{"compound": "indium molybdenum oxide (InMoO4)", "space_group": "P21/c", "method": "r²SCAN+U shifted to the HSE06 gap", "refractive index (589 nm, 5° from c)": 2.44, "refractive index nb at 589 nm": 2.73, "refractive index n for 589 nm light polarised nearly normal to the b–c plane": 2.94}
{"compound": "palladium chromium oxide (Pd2CrO6)", "space_group": "P-1", "method": "r²SCAN+rVV10", "rigidity modulus [GPa]": 46.2, "modulus of elasticity [GPa]": 117, "Poisson ratio (ν)": 0.26, "D_calc [g cm⁻³]": 5.97, "bulk modulus −V(∂P/∂V) [GPa]": 50.6, "universal elastic anisotropy (AU)": 8.3}
{"compound": "Ba2TaNbO6", "space_group": "Fm-3m", "method": "DFT-r2SCAN", "maximum sphere-projected spin moment [μ_B]": 0.17}
{"compound": "Pd6BiSb2", "space_group": "P-62m", "method": "DFT-r2SCAN", "single-crystal elastic constant C11 [GPa]": 184, "single-crystal elastic constant C12 [GPa]": 145, "single-crystal elastic constant C13 [GPa]": 103, "single-crystal elastic constant C33 [GPa]": 131, "single-crystal elastic constant C44 [GPa]": 18.0}
{"compound": "CsRbIn2Cl4", "space_group": "P2/m", "method": "r²SCAN+rVV10", "per-atom electron population of the occupied In(5p) states": 0.7, "per-atom electron population of the occupied Cl(3p) states": 5.6, "chlorine 3p band centre (filled states only, valence band top at zero) [eV]": -2.47}
{"compound": "Mg-Co-Sn compound Mg2CoSn2", "space_group": "C2/c", "method": "DFT-r2SCAN", "total DOS at the Fermi energy calculated with SOC [per eV per atom]": 0.51}
{"compound": "MgFe3O(PO4)3", "space_group": "P21/m", "method": "r²SCAN+U", "saturation magnetization [T]": 0.25}
{"compound": "La2Ag3In", "space_group": "Fmmm", "method": "DFT-r2SCAN", "DOS at EF [per eV per atom]": 0.75}
{"compound": "Sc-Cu-Al compound Sc2CuAl9", "space_group": "P4/mmm", "method": "DFT-r2SCAN", "magnitude of CQ(Cu) [MHz]": 5.23, "highest Cu NQR frequency [MHz]": 2.62}
{"compound": "PdSc6Se3S2", "space_group": "C2/m", "method": "DFT-r2SCAN", "optical reflectivity R at 450 nm [%]": 24, "optical reflectivity R at 550 nm [%]": 37, "optical reflectivity R at 633 nm [%]": 51, "optical reflectivity R at 650 nm [%]": 52}
{"compound": "C17H16O4", "space_group": "P1", "method": "r²SCAN+rVV10", "electron mass 2° off the a-axis [m₀]": 2.3, "effective electron mass at 3° to the b* axis [m₀]": 42}
{"compound": "Ca2Ni15Al2", "space_group": "R-3m", "method": "DFT-r2SCAN", "magnetic moment per atom [μ_B/atom]": 0.31}